According to r2SCAN+D4, the 1T-TiSe2 (0001) surface has a work function of 5.52 eV.
According to r2SCAN, trigonal TbCuAuAs2 (space group P3m1) has a density of 9.38 g/cm³, an energy above competing phases of 117 meV/atom and a states at Fermi level of 0.38 per eV per atom.
At the r2SCAN level, the orthorhombic Ti4CuAu3 (100) surface (space group Pmma) shows a surface energy of 1.71 J/m2.
According to r2SCAN, the tetragonal RbSc2OTe2 (001) surface (space group P4/mmm) has a work function of 0.98 eV.